Simulation summary

r2SCAN+U predicts that O3-CrKO2 has a calculated density of 4.26 g cm⁻³ and a decomposition energy (negative if stable) of -68 meV atom⁻¹. r2SCAN+rVV10 predicts that NaV2O5 (space group Pmmn) has a bulk modulus B of 66 GPa. r2SCAN+rVV10 predicts that BrCl2CsSr (space group P4_2/mcm) has a calculated density of 3.36 g cm⁻³ and an atomisation energy per atom of 3.91 eV atom⁻¹. HSE06 predicts that AcGeNO2 (space group P2_1) has an atomic volume of 16 Å³ per atom.